Computed values

Task: estimate the r2SCAN+U result for the (100) surface of Sr2Ni(PO4)2 (P21/c) (ending in SrO over O, from the bulk band edges).
Answer: ionization potential (IP) 5.72 eV

Task: estimate the hybrid DFT (HSE06) result for the (100) surface of BaUTiO6 (P21/c) (ending in Ba over O, from the bulk band edges).
Answer: ionization potential (IP) 4.66 eV

Task: estimate the DFT (r2SCAN) result for the (100) cubic silver indium chromium selenide AgInCr₄Se₈ surface (F4̄3m) (terminated by a half-occupied layer of Ag, with 2 Se beneath, from the bulk band edges).
Answer: ionization potential (IP) 5.51 eV

Task: estimate the hybrid DFT (HSE06) result for the (100) surface of sulvanite-type Cu3VTe4 (P-43m) (ending in half a plane of Cu over 2 Te, from the bulk band edges).
Answer: ionization potential (IP) 4.61 eV

Q: What does r2SCAN+rVV10 give for the (210) tetragonal barium aluminum telluride BaAl₂Te₄ surface (P4/nbm) (terminated by BaTe (out of BaAl₂Te₂), with Te, Al₂Te (out of BaAl₂Te₂) and Te beneath, from the bulk band edges)?
A: The ionization potential (IP) is 4.53 eV.

Q: What does hybrid DFT (HSE06) give for the (010) triclinic C₂H₄CuN₈O₂ surface (P1̄) (NH-terminated, with N beneath, from the bulk band edges)?
A: The ionization potential (IP) is 8.08 eV.

Task: estimate the DFT (r2SCAN) result for the (010) orthorhombic strontium hafnium oxide Sr₃Hf₂O₇ surface (Ccce) (O-terminated, with Sr beneath, from the bulk band edges).
Answer: ionization potential (IP) 4.34 eV

Task: estimate the r2SCAN+rVV10 result for the (001) triclinic SbOF₃ surface (P1̄) (F-terminated, with F beneath, from the bulk band edges).
Answer: ionization potential (IP) 10.21 eV

Task: estimate the r2SCAN+rVV10 result for the (0001) hexagonal ordered W₀.₇₅Mo₀.₂₅S₂ surface (P6̄m2) (S-terminated, with W, S, S, W, S, S and Mo beneath, from the bulk band edges).
Answer: ionization potential (IP) 5.31 eV

Task: estimate the hybrid DFT (HSE06) result for the (021) surface of CoC4N2H4Cl2 (Cmmm) (ending in 2 H over C2Cl, from the bulk band edges).
Answer: ionization potential (IP) 7.05 eV

Q: What does r2SCAN+rVV10 give for the (001) orthorhombic lanthanum yttrium selenide LaYSe₃ surface (Pnma) (Y-terminated, with Se beneath, from the bulk band edges)?
A: The ionization potential (IP) is 4.83 eV.

Q: What does r2SCAN+rVV10 give for the (011) surface of Sc2TeS2 (Immm) (ending in S over Sc, from the bulk band edges)?
A: The ionization potential (IP) is 5.61 eV.

Q: What does r2SCAN+rVV10 give for the (101) tetragonal ordered AlSb₀.₅P₀.₅ surface (I4̄2d) (terminated by a half-occupied layer of Al, with Sb beneath, from the bulk band edges)?
A: The ionization potential (IP) is 5.34 eV.

Task: estimate the r2SCAN+rVV10 result for the (101) tetragonal ordered AlSb₀.₅As₀.₅ surface (I4̄2d) (terminated by a half-occupied layer of Sb, with Al beneath, from the bulk band edges).
Answer: ionization potential (IP) 5.08 eV

Task: estimate the hybrid DFT (HSE06) result for the (100) surface of SmSF (P4/nmm) (ending in SmSF over SmSF, from the bulk band edges) (remark: 4f levels left out).
Answer: ionization potential (IP) 6.11 eV

Q: What does hybrid DFT (HSE06) give for the (100) type-I clathrate elemental silicon surface (terminated by 6 Si, with 2 Si beneath, from the bulk band edges)?
A: The ionization potential (IP) is 5.84 eV.
Experiment gives Si (Fd-3m) an ionisation energy of 5.11 eV (single crystal, (100) face, photoelectric yield threshold).